Simulation summary

Within ωB97X-D3(BJ), gaseous MoClI (name: chloroiodomolybdenum) is found to have a harmonic vibrational frequency of mode 1 of 3 (ascending order) of 57 cm-1, a harmonic vibrational frequency of mode 2 of 3 (ascending order) of 242 cm-1 and a harmonic vibrational frequency of mode 3 of 3 (ascending order) of 410 cm-1.

the electron-induced ion-pair dissociation of gaseous BH2(CO) into CO⁺ and BH2⁻ was studied in r2SCAN-D4//ωB97X-D3(BJ) (remark: not checked against measurements; a ground state's spin is unsure), where its thermodynamic threshold (T = 0 K) equals 15.95 eV.

the surface dissociation step CH4* + * → CH3* + H* on Al/Sc-terminated Al3Sc(111) was studied in optB88-vdW//rev-vdW-DF2 (remark: not checked against measurements), where its reaction energy at infinite separation of the adsorbed species equals 0.05 eV.

Within rev-vdW-DF2//r2SCAN+rVV10, the removal of one surface atom as SiCl(g) on Cl-covered Si(100) at 3.4 Cl atoms/nm², starting from the clean p(2×2) buckled-dimer surface (1.18 nm² cell) (remark: not checked against measurements; an upper bound) is found to have an E_rem, lowest value among the sites found, any ligands sourced from the surface of 5.50 eV.

An N atom (bonded to 2 C) of gaseous N,N'-dimethylacetamidine (HMe-amd) (isolated molecule) was studied in RPBE ΔSCF on r2SCAN+rVV10 geometries, where its binding energy Eb of the nitrogen 1s level with respect to the vacuum level on a scale anchored to one measured peak equals 403.03 eV and its N 1s binding energy shift relative to N bonded to 3 H in gas-phase NH3 equals -2.49 eV.

A Ga atom (neighbours O at 1.82, 1.85 and 1.88 Å; H at 1.57 Å; nearest metal Ga at 2.98 Å; 1.57 Å from the defect) at interstitial H (charge -1; as H on metal; nearest metals Ga at 1.6 Å, Ga at 2.3 Å, In at 2.5 Å, Ga at 3.0 Å and Ga at 3.2 Å) in a-InGaZnO4 (cooling rate 270 K/ps) was studied in HSE06 on r2SCAN geometries (remark: such values missed their lab check; a learned potential made the glass; usually not the lowest form at this charge), where its C_Q (e²qQ/h) of ⁷¹Ga equals -15.5 MHz and its asymmetry ηQ of the quadrupole coupling tensor equals 0.36.

The removal of one surface atom as CO(g) on clean C(100)-(2×1) surface of diamond, with symmetric dimers, after uptake of 4.0 O atoms/nm² (1.01 nm² cell) was studied in r2SCAN+rVV10 (remark: not checked against measurements; a rebuilt layer, which a real surface needn't reach; an upper bound; its electronic state is in doubt; r2SCAN+rVV10's magnetism here may be an artefact), where its E_rem, lowest value among the sites found, any ligands sourced from the surface equals 2.49 eV.

Se incorporated on the Si sublattice in zinc-blende Si0.5Ge0.5 (an ordered alloy, in its lowest form at each charge) was studied in HSE06 hybrid DFT (remark: not checked against measurements), where its principal value of the isotropic elastic dipole tensor, P, for q = +2 and EF = E_VBM (positive = expansive) equals 5.1 eV.

Within PBEsol at r2SCAN's lattice, the complex formed by Si incorporated on the Hf sublattice and Zr incorporated on the Hf sublattice in baddeleyite-type hafnium dioxide (charge 0, C1 symmetry, local vibrational mode: the highest of 2, mainly a stretch of O-Si) (remark: its lab check passed, but had no case like this; the structure may be metastable in r2SCAN) is found to have a harmonic wavenumber ν̃ of 905 cm-1.

theta-Ga2Cu (P4/mmm, #123) was studied in HSE06 hybrid DFT (remark: not checked against measurements), where its specific Sharvin conductance, (001) plane equals 0.604 ×10¹⁵ S/m², its specific Sharvin conductance, (100) plane equals 0.779 ×10¹⁵ S/m², its specific Sharvin conductance, (110) plane equals 0.811 ×10¹⁵ S/m², its specific Sharvin conductance, (101) plane equals 0.750 ×10¹⁵ S/m², its specific Sharvin conductance, (111) plane equals 0.802 ×10¹⁵ S/m² and its ballistic conductance per area, mean over all planes equals 0.745 ×10¹⁵ S/m².

Within RPBE//rev-vdW-DF2, the formation of MoI3* and NH* from Mo(NH)I3* on the Mo/N-terminated (001) facet of β-phase Mo2N (remark: the program warned about an electronic state; only an estimate, as no saddle converged) is found to have an activation barrier relative to the adsorbed reactant of 1.28 eV.

interstitial F at the (101) twin boundary in C54 TiSi2 (1.24 solute atoms per nm², with a the shortest axis and c the longest) was studied in r2SCAN meta-GGA (remark: not checked against measurements), where its segregation energy from the same sort of site in bulk TiSi2 (negative if bound) at the most stable site equals -0.33 eV.

A Zn atom (bonded to 4 O; 1.91 Å from the defect) at an O vacancy (charge +2; the missing O was bonded to 2 In and 2 Zn; nearest metals Zn at 1.9 Å, In at 2.2 Å, In at 2.3 Å, Zn at 2.6 Å and Ga at 3.2 Å) in amorphous In-Ga-Zn oxide (In:Ga:Zn = 5:1:6) was studied in r2SCAN meta-GGA (remark: not checked against measurements; a learned potential made the glass; without the cell's charged background, about 0.2 eV higher per unit of positive charge; with the core hole its sign may differ), where its initial-state contribution to the Zn 1s binding energy shift from the average over Zn atoms in the defect-free film equals 0.06 eV and its change in the atom's initial-state Zn 1s binding energy on introducing the defect equals 0.24 eV.

an unsupported 4-cation-layer (001) slab cleaved from ferroelectric o-Hf0.5Zr0.5O2 (Pca21) (polar axis c, Hf and Zr in alternate planes, bare, faces named by its polarization as cut) was studied in r2SCAN+rVV10 (remark: not checked against measurements; the film left that phase as it relaxed, and what it became depends on the search), where its mean cation Bader charge QB in cation layer 1 from the positively polarised surface equals 2.60 e, its mean cation Bader charge QB in cation layer 2 from the positively polarised surface equals 2.66 e, its mean cation Bader charge QB in cation layer 3 from the positively polarised surface equals 2.66 e and its mean cation Bader charge QB in cation layer 4 from the positively polarised surface equals 2.60 e.

the MoO2H + H channel of gas-phase MoO2H2 dissociation was studied in ωB97M-V//ωB97X-D3(BJ) (remark: not checked against measurements), where its BDE at 0 K equals 2.98 eV.

Within RPBE//rev-vdW-DF2, the reaction CH4* → CH3* + H* on Ir(111) (remark: not checked against measurements) is found to have a reaction energy at infinite separation of the adsorbed species of 0.22 eV.

Within r2SCAN meta-GGA, the γ-line for a rigid shift of 1/3[1-100] on the (0001) plane of ZnO (zinc monoxide) (P6_3mc, #186) (in the glide set) is found to have a magnitude of the slip displacement vector of 1.868 angstrom.

The reaction BH2* → BH* + H* (decomposition of an adsorbed fragment; the group's H moves to a surface Si atom that is two bonds from its site) at two neighbouring top atoms (Si-BH2 and bare Si) on otherwise H-covered 4H-SiC(0001) (0.98 nm² cell) was studied in RPBE//r2SCAN+rVV10 (remark: r2SCAN+rVV10 missed its lab check on barriers), where its activation energy Ea equals 0.68 eV and its backward reaction barrier equals 0.11 eV.

Within detailed balance with unit sticking on RPBE//rev-vdW-DF2, Cu(P(CH3)3)(acac) adsorbed on Al-terminated θ-CuAl2(001) (acac: acetylacetonate) (remark: the same calculation in rev-vdW-DF2 missed its lab check on binding energies; a bond is so stretched that an adsorbate may be little more than its pieces) is found to have a log10(k_des/s⁻¹) at 200 °C of 2.0, a log10(k_des/s⁻¹) at 300 °C of 5.2 and a log10(k_des/s⁻¹) at 400 °C of 7.4.

The reaction O-[C4H12NSi]* + MoOCl4 → O-MoCl4(O[C4H12NSi])* at a full inhibitor layer of bis(dimethylamino)dimethylsilane (bound by SiMe2(NMe2)2 + H* → SiC4H12N* + C2H7N; 2.1 per nm²), less one molecule per cell, on a-SiO2 (4.1 OH/nm²) (1.45 nm² cell) was studied in optB88-vdW//r2SCAN+rVV10 (remark: not checked against measurements; one patch of a glass that a learned potential made; the adsorbed precursor is ionized, so this holds only at about one per cell; the reference layer relaxed to a lower form; the slab has a lower form), where its activation energy Ea referenced to the adsorbed state equals 2.34 eV.

the loss of H⁺ from [Al(C2O4)(H2O)4]⁺ to give [Al(C2O4)(OH)(H2O)3] in water (ligand, in any protonation state: oxalate) was studied in PBE0-D3(BJ)/SMD//B3LYP-D4 with 12 explicit outer waters (remark: the same calculation in ωB97M-V/SMD missed its lab check; the method's mean absolute error on like measurements is 2.2 log units), where its acid dissociation constant (pKa) at 25 °C equals 6.8.

Within harmonic transition-state theory on r2SCAN+rVV10//rev-vdW-DF2, (CH3)2NNH2* → CH3N(CH2)NH2* + H* on EtCp-precovered Ru(0001) (1.9 EtCp/nm²) (1.59 nm² cell) (remark: the same calculation in rev-vdW-DF2 missed its lab check on clean surfaces' barriers; may be too fast, as any rise to the separated fragments isn't counted) is found to have a log10 of the forward rate constant in s⁻¹ at 200 °C of 5.9, a log10 of the forward rate constant in s⁻¹ at 300 °C of 7.1 and a log10 of the forward rate constant in s⁻¹ at 400 °C of 7.9.

Within r2SCAN+rVV10//rev-vdW-DF2, the reaction AlI3(g) + 1/4 [CuCl]4(g) → Cu(s) + AlClI2(g) + 1/2 I2(g) (remark: this method missed its lab check, putting depositions too far uphill) is found to have a ΔE_rxn (electronic) of -0.26 eV, a Gibbs free energy of reaction at 200 °C and 1 bar partial pressure of each gas of -0.38 eV, a Gibbs free energy of reaction at 300 °C and 1 bar partial pressure of each gas of -0.41 eV and a Gibbs free energy of reaction at 400 °C and 1 bar partial pressure of each gas of -0.43 eV.

Within ωB97M-V//ωB97X-D3(BJ), the gas-phase dissociation Sn(vinyl)3 → Sn(vinyl)2 + C2H3 (remark: not checked against measurements) is found to have a BDE at 0 K of 1.85 eV.